* tetragonal copper titanium germanide (CuTiGe) [I4/mmm, #139], (001) slab, 13.0 Å film: HSE12 N(E) within ~0.2 eV of EF 0.348 states/eV per atom
* hexagonal intermetallic Be2Ru (10-10) surface [P63/mmc, #194], 7.5 Å film: r2SCAN+SOC N(E) within ~0.2 eV of EF 0.672 states/eV per atom
* monoclinic Zr3MoC2N2 (010) surface [Cm, #8], 8.0 Å film: PBEsol N(E) within ~0.2 eV of EF 0.435 states/eV per atom
* orthorhombic molybdenum rhodium phosphide (MoRhP) [Pnma, #62], (010) slab, 5.8 Å film: r2SCAN+rVV10 N(E) within ~0.2 eV of EF 0.486 states/eV per atom
* Sc3O [P6322], (11-20) surface, 8.4 Å film: HSE06 N(E) within ~0.2 eV of EF 0.687 states/eV per atom
* tetragonal intermetallic Y5PdCu4 (110) surface [P4/mmm, #123], 9.7 Å film: HSE06 N(E) within ~0.2 eV of EF 0.659 states/eV per atom
* intermetallic AuGa2, (111) surface slab, about 10 Å thick, with Sb for the outermost Ga: rSCAN N(E) within ~0.2 eV of EF 0.317 states/eV per atom
* bcc Na (111) surface, 14.5 Å film: PBEsol (remark: doubtful) N(E) within ~0.2 eV of EF 0.656 states/eV per atom
* orthorhombic intermetallic NbNi2 (001) surface [Cmcm, #63], 11.0 Å film: LDA N(E) within ~0.2 eV of EF 0.658 states/eV per atom
* tetragonal zirconium rhodium copper silicide (ZrRhCuSi2) [I-4m2, #119]: HISS N(E) within ~0.2 eV of EF 0.332 states/eV per atom
* tetragonal intermetallic Mg3AgCu2 (110) surface [P4/mmm, #123], 6.6 Å film: LDA (remark: doubtful) N(E) within ~0.2 eV of EF 0.452 states/eV per atom
* orthorhombic intermetallic Ni6Cu5Al (001) surface [Immm, #71], 16.0 Å film: r2SCAN+rVV10 N(E) within ~0.2 eV of EF 0.841 states/eV per atom
* orthorhombic intermetallic Mn2Fe2Co (010) surface [Fmmm, #69], 5.9 Å film: r2SCAN N(E) within ~0.2 eV of EF 0.846 states/eV per atom, spin polarization near EF -55.97 %, maximum local spin moment 4.034 μB
* intermetallic YbIn3, (111) surface slab, about 8 Å thick, with Sn for the outermost In: WC (remark: doubtful) N(E) within ~0.2 eV of EF 0.970 states/eV per atom
* tungsten germanide (WGe2), (101) surface slab, about 12 Å thick, with As for the outermost Ge: HSE06 N(E) within ~0.2 eV of EF 0.222 states/eV per atom
* hexagonal intermetallic TiPdIn (10-10) surface [P-62m, #189], 4.4 Å film: HSE06 N(E) within ~0.2 eV of EF 0.262 states/eV per atom, spin polarization near EF 37.68 %, maximum local spin moment 0.828 μB
* monoclinic intermetallic Y3Sc7 (010) surface [C2/m, #12], 4.7 Å film: HSE06 N(E) within ~0.2 eV of EF 1.314 states/eV per atom
* rhombohedral intermetallic RuPtAl4 [R-3m, #166]: r2SCAN-L N(E) within ~0.2 eV of EF 0.475 states/eV per atom
* orthorhombic intermetallic NbPt2 (100) surface [Immm, #71], 5.6 Å film: PBEsol N(E) within ~0.2 eV of EF 1.121 states/eV per atom
* MgIr4, (110) film, about 13 Å thick ({210} on the underlying cubic axes), with Ru for the outermost Ir: PBEsol N(E) within ~0.2 eV of EF 1.065 states/eV per atom
* Ba2InO4 [I4/mmm], (100) surface, 10.5 Å film: LDA N(E) within ~0.2 eV of EF 1.259 states/eV per atom
* tetragonal intermetallic Ti3InAl2 (101) surface [P4/mmm, #123], 8.4 Å film: PBEsol N(E) within ~0.2 eV of EF 1.154 states/eV per atom
* ScZr4N5 [I4/m], (110) surface, 15.2 Å film: r2SCAN N(E) within ~0.2 eV of EF 0.300 states/eV per atom
* tetragonal intermetallic MgPt5Al2 (100) surface [I4/mmm, #139], 4.0 Å film: PBEsol N(E) within ~0.2 eV of EF 0.455 states/eV per atom
* rhombohedral indium telluride (In3Te) [R-3m, #166]: r2SCAN N(E) within ~0.2 eV of EF 0.384 states/eV per atom, Fermi-surface average of vF 9.569 10⁵ m/s
* tetragonal intermetallic NbAu (110) surface [P4/mmm, #123], 10.0 Å film: PBEsol N(E) within ~0.2 eV of EF 0.766 states/eV per atom
* intermetallic Fe4Ni5, (100) surface slab, about 11 Å thick ({110} on the underlying cubic axes): r2SCAN N(E) within ~0.2 eV of EF 0.849 states/eV per atom, spin polarization near EF -71.18 %, maximum local spin moment 3.108 μB
* tetragonal intermetallic MoCoNi2 (100) surface [I4/mmm, #139], 7.0 Å film: PBEsol N(E) within ~0.2 eV of EF 1.245 states/eV per atom
* tetragonal intermetallic FeCu8 (110) surface [I4/mmm, #139], 10.7 Å film: PBEsol (remark: not the ground state) N(E) within ~0.2 eV of EF 0.655 states/eV per atom, spin polarization near EF -50.50 %, maximum local spin moment 2.691 μB
* Ag2ClF2 [Fddd], (001) surface, 9.5 Å film: PBEsol N(E) within ~0.2 eV of EF 0.617 states/eV per atom
* Pt2NiCuAl6 [Cm], (010) surface, 4.1 Å film: GAM (remark: doubtful) N(E) within ~0.2 eV of EF 0.517 states/eV per atom
* rhombohedral In5Te2SeS2 (11-20) surface [R-3m, #166], 4.1 Å film: r2SCAN (remark: doubtful) N(E) within ~0.2 eV of EF 0.093 states/eV per atom